formula  space group  method  energy of the lowest direct exciton by G0W0 and the Bethe-Salpeter equation [eV]
Rb4Au3Br  Im-3m  G0W0 with the Wannier-Mott model (from r²SCAN)  2.84